Simulation summary

Within DFT-PBEsol, MgGa [P-6m2] is found to have a density of states within about 0.2 eV of the Fermi level of 0.367 states/eV per atom, a mean Fermi velocity of 12.27 10⁵ m/s, a shear modulus (Hill average) of 16.11 GPa, a Young's modulus (Hill average) of 43.65 GPa, an elastic constant C11 of 63.55 GPa and an elastic constant C12 of 37.48 GPa.

Hf₂ReS₃Te₃ [P3m1] was studied in DFT (LDA), where its density of states within about 0.2 eV of the Fermi level equals 0.457 states/eV per atom.

CaLaAu₂As₂ [P-3m1] was studied in DFT-HSE06, where its density of states within about 0.2 eV of the Fermi level equals 0.305 states/eV per atom.

ordered Sn₀.₂₅Si₀.₂₅Ge₀.₅ [Fmm2] (+1.5% biaxial strain parallel to (010)) was studied in DFT-r2SCAN, where its density of states within about 0.2 eV of the Fermi level equals 0.030 states/eV per atom, its energy relative to the unstrained cell equals 4.090 meV/atom and its mean in-plane stress, positive in tension equals 1.673 GPa.

Within LDA (VWN), A15 Mo₃Sn (-2% biaxial strain parallel to (001)) is found to have a density of states within about 0.2 eV of the Fermi level of 0.599 states/eV per atom.

Within DFT-r2SCAN, Ti₂Rh [I4/mmm] (uniaxial ε_[001] = -3%, ε⊥ = 0) is found to have a density of states within about 0.2 eV of the Fermi level of 0.429 states/eV per atom, a mean Fermi velocity of 4.317 10⁵ m/s, an energy relative to the unstrained cell of 11.54 meV/atom and a uniaxial stress, positive in tension of -8.393 GPa.

KAg₂SbSe₄ [I-42m] (-0.5% biaxial strain parallel to (100)) was studied in DFT-PBEsol, where its density of states within about 0.2 eV of the Fermi level equals 0.033 states/eV per atom, its energy relative to the unstrained cell equals 0.091 meV/atom and its mean in-plane stress, positive in tension equals -0.109 GPa.

Within DFT-HSE06, Sr2MnO3 [Immm] (-0.5% uniaxial strain along [010]) is found to have a density of states within about 0.2 eV of the Fermi level of 0.080 states/eV per atom, a spin polarisation near the Fermi level of -4.80 %, an energy relative to the unstrained cell of 0.256 meV/atom and a uniaxial stress, positive in tension of -1.048 GPa.

Within DFT-PBEsol, Mo₂CrMn₃ [R-3m] (-0.5% biaxial strain parallel to (0001)) is found to have a density of states within about 0.2 eV of the Fermi level of 1.475 states/eV per atom, an energy relative to the unstrained cell of 0.930 meV/atom and a mean in-plane stress, positive in tension of -2.400 GPa.

TiMo2TaSi4 [Pmm2] (+1.5% uniaxial strain along [010]) was studied in DFT (LDA), where its density of states within about 0.2 eV of the Fermi level equals 0.468 states/eV per atom.

Within rVV10, MnCoNi₄ [Pmm2] (5 GPa) is found to have a density of states within about 0.2 eV of the Fermi level of 1.494 states/eV per atom, a spin polarisation near the Fermi level of -21.69 % and a largest spin moment on one atom of 2.701 μB.

Mg₂LuAs₂ [P-3m1] (at the lattice parameters of Mg₂LaAs₂) was studied in DFT-HSE06, where its density of states within about 0.2 eV of the Fermi level equals 0.337 states/eV per atom.